Q: What does DFT (r2SCAN) give for V_Ru in a-Ru<sub>50</sub>Ti<sub>50</sub> (unweighted average over sites) (remark: not checked against measurements; a learned potential made the glass; sites were chosen for an easy hop of the host's atom)?
A: The jump barrier of a neighbouring Ru atom into the vacant site is 0.73 eV.